At the r²SCAN+rVV10 level, NaBiPd2F8 [I422] shows a ΔEf of -2.09 eV per atom.